Calculated properties

r2SCAN+rVV10 run on clean 2×1-reconstructed Si(001) surface, gain peak (mostly the Ge-H stretch of GeH bonded to three Si) in the infrared difference spectrum (after less before, reacting groups only, field normal to the surface, 20 cm-1 line width) of the step AsH3(g) → AsH2* + H* (at neighbouring atoms of two dimers in one row (bare Si and bare Ge)), in-plane cell area of 2.4 nm² (remark: not checked against measurements; this method's intensities are noisy on Si and Ge, and weak ones by twofold or more; the product may have lower forms) finished: infrared intensity gained (per cell, as that of one line of the same height) = 15 km/mol
r2SCAN+rVV10 run on Ge(100)-(2×1) surface made up of H–Ge–Ge–OH dimers with all OH groups on one side of the row, gain peak (mostly the N-C stretch of CH3 bonded to N; the higher in wavenumber of 2 such) in the infrared difference spectrum (after less before, reacting groups only, field normal to the surface, 20 cm-1 line width) of the step O-H* + Hf(NEtMe)4 → O-Hf(NEtMe)3* + HNEtMe, in-plane cell area of 1.3 nm² (remark: not checked against measurements; this method's intensities are noisy on Si and Ge, and weak ones by twofold or more; the product may have lower forms) finished: infrared intensity gained (per cell, as that of one line of the same height) = 23 km/mol
r2SCAN+rVV10 run on AlN(10-10), with one NH2 on each top Al and one H on each top N, gain peak (mostly the antisymmetric deformation of CH3 bonded to Si) in the infrared difference spectrum (after less before, reacting groups only, field normal to the surface, 20 cm-1 line width) of the step N-H* + SiMe3(NMe2) → N-SiMe3* + HNMe2, 0.9 nm² cell (remark: not checked against measurements; the product may have lower forms) finished: infrared intensity gained (per cell, as that of one line of the same height) = 9.4 km/mol
r2SCAN+rVV10 run on OH-terminated α-cristobalite SiO2(101) with 4.9 single Si-OH groups per nm², gain peak (mostly the O-H stretch of weakly hydrogen-bonded OH bonded to Si; the lower in wavenumber of 2 such) in the infrared difference spectrum (after less before, reacting groups only, field normal to the surface, 20 cm-1 line width) of the step O-H* + HfBr4 → O-HfBr3* + HBr, in-plane cell area of 1.6 nm² (remark: not checked against measurements; the product may have lower forms) finished: infrared intensity gained (per cell, as that of one line of the same height) = 110 km/mol
r2SCAN+rVV10 run on hydroxylated monoclinic HfO2(-111), with 2.3 terminal OH and 2.3 bridging OH per nm², gain peak (mostly the antisymmetric C-F stretch of CF bonded to C and two F; the higher in wavenumber of 2 such) in the infrared difference spectrum (after less before, reacting groups only, field normal to the surface, 20 cm-1 line width) of the step OH* + CF3COOH → O2CCF3* + H2O, 1.3 nm² cell (remark: not checked against measurements; the product may have lower forms) finished: infrared intensity gained (per cell, as that of one line of the same height) = 140 km/mol
r2SCAN+rVV10 run on hydroxylated α-Al2O3(0001), with 15.3 bridging OH per nm², gain peak (mostly the O-H stretch of hydrogen-bonded OH bonded to two Al; the higher in wavenumber of 2 such) in the infrared difference spectrum (after less before, reacting groups only, field normal to the surface, 20 cm-1 line width) of the step O-H* + Hf(OMe)4 → O-Hf(OMe)3* + MeOH, 1.4 nm² cell (remark: not checked against measurements; the product may have lower forms) finished: infrared intensity gained (per cell, as that of one line of the same height) = 250 km/mol
r2SCAN+rVV10 run on β-Si3N4(0001) with 6.0 NH2 and 6.0 NH per nm², gain peak (mostly the N-H stretch of hydrogen-bonded NH2 bonded to Si) in the infrared difference spectrum (after less before, reacting groups only, field normal to the surface, 20 cm-1 line width) of the step N-H* + Hf(NMe2)4 → N-Hf(NMe2)3* + HNMe2, 1.5 nm² cell (remark: not checked against measurements; the product may have lower forms) finished: infrared intensity gained (per cell, as that of one line of the same height) = 66 km/mol
r2SCAN+rVV10 run on uncovered (0001) face of ruthenium, gain peak (mostly the C-H stretch of CH3 bonded to N; the highest in wavenumber of 4 such) in the infrared difference spectrum (after less before, reacting groups only, field normal to the surface, 20 cm-1 line width) of the step Hf(NMe2)4 → Hf(NMe2)3* + NMe2*, in-plane cell area of 1.0 nm² (remark: not checked against measurements; the product may have lower forms) finished: infrared intensity gained (per cell, as that of one line of the same height) = 1.6 km/mol